Hf4MgC2As (space group P-6m2) was studied in DFT (r2SCAN), where its formation energy equals -0.85 eV per atom.

Sn4Si9C (space group Cm) was studied in AM05, where its formation energy equals 0.23 eV per atom.

MgPbMo2O8 (space group I-4) was studied in revTPSS (remark: doubtful: it includes the strain energy of another functional's geometry), where its formation energy equals -1.90 eV per atom.

Within DFT (PBEsol), Mg3Zr4Al (space group P4/mmm) is found to have a formation energy of 0.00 eV per atom.

Au3AlSbAs (space group P2_1/m) was studied in DFT (r2SCAN) (remark: doubtful: it includes the strain energy of another functional's geometry), where its formation energy equals -0.04 eV per atom.

Within PET-OMAD-S (machine-learned potential), Si4CSn2Ge (space group P1) (remark: doubtful: it relaxed to a cell whose proportions differ from the given one's by over 8%) is found to have a formation energy of 0.31 eV per atom.

Cs4AuH3 (space group Fmmm) was studied in DFT-LDA (remark: doubtful: it includes the strain energy of another functional's geometry), where its formation energy equals -0.31 eV per atom.

Within SevenNet-0 (machine-learned potential), Sc3Au2Zn2Ge2 (space group Cm) is found to have a formation energy of -0.66 eV per atom.